Crystal & Symmetry & Method & Density of states within about 0.2 eV of the Fermi level [states/eV per atom] & Spin polarisation near the Fermi level [%] & Largest spin moment on one atom [μB] \\
\hline
MgFeB$_4$ & P6/mmm & DFT (PBEsol) & 0.464 & -2.90 & 1.921 \\